crystal  symmetry  case  functional  remark  result
HfSiO4  I41/amd, No. 141  lanthanum–yttrium complex (La_Hf–Y_Hf), in its lowest form at each charge  DFT-HSE06  not checked against measurements  ε(0/-) − E_v 0.50 eV; pressure coefficient of the (0/-1) charge transition level with respect to the valence band edge -4 meV/GPa; d(E_C − E_T)/dp, 0/-1 level 28 meV/GPa
anatase TiO2  I41/amd  N on O's site, net spin 0 μB at charge +5 and 1 μB at charge +4  DFT-HSE06  it has rearranged away from the named sites; one charge is never the lowest (negative U)  ε(5+/4+) − E_v 2.30 eV; E_c − ε(5+/4+) 1.38 eV
α-quartz SiO2  P3221, No. 154  carbon–sodium complex (C_Si–Na_i), in its lowest form at each charge  DFT-r2SCAN  the pair may not be bound; one charge would lose its carrier to a band; not checked against measurements  ε(2+/+) − E_v -0.60 eV; pressure coefficient of the (+2/+1) charge transition level with respect to the valence band edge -102 meV/GPa; d(E_C − E_T)/dp, +2/+1 level 195 meV/GPa
wurtzite GaN  P63mc  Mn on Ga's site next to a vacancy of N, net spin 4 μB at charge +3 and 3 μB at charge +2  DFT-r2SCAN  the spin is unsure; one charge would lose its carrier to a band; this method missed its lab check  ε(3+/2+) − E_v -0.24 eV; E_c − ε(3+/2+) 2.60 eV
AlN  -  calcium–germanium complex (Ca_Al–Ge_Al), in its lowest form at each charge  DFT-r2SCAN  not checked against measurements  ε(+/0) − E_v 0.25 eV; pressure coefficient of the (+1/0) charge transition level with respect to the valence band edge 1 meV/GPa; d(E_C − E_T)/dp, +1/0 level 41 meV/GPa
Ga3AlP4  P-43m, No. 215  strontium on the gallium site, an ordered alloy  r²SCAN with HSE06 band edges  this method missed its lab check  ε(0/-) − E_v 0.68 eV; E_c − ε(0/-) 1.61 eV
Pb2ZrTiO6  R3m  Re on Zr's site  r²SCAN with HSE06 band edges  spin-orbit coupling matters here, and is left out; less sure for a partly filled d or f shell; a charge may not be stable; the host's gap is unsure  ε(3+/2+) − E_v 1.91 eV; E_c − ε(3+/2+) 1.97 eV; ε(2+/+) − E_v 2.11 eV; E_c − ε(2+/+) 1.77 eV; ε(+/0) − E_v 2.17 eV; E_c − ε(+/0) 1.71 eV
Al2SbAs  P-4m2, No. 115  bismuth on the aluminum site, an ordered alloy  DFT-HSE06  spin-orbit coupling matters here, and is left out; a charge may not be stable  ε(2+/+) − E_v 0.15 eV; E_c − ε(2+/+) 1.19 eV